Calculated properties

At the r²SCAN+rVV10 level, GeSb₂Se₄ (space group #160) shows a calculated slope of the minimum direct gap vs. ln(V/V0) of 0.05 eV and an inverse volume compressibility of 31.5 GPa.
At the r²SCAN+rVV10 shifted to the HSE06 gap level, OsHBrCl6 (space group P1) shows an index of refraction at 589 nm for light polarized 21° from the c-axis of 1.51, a n(589 nm) at 24° from the b axis of 1.98 and a RI at 589 nm (vibration direction 40° from a) of 2.04.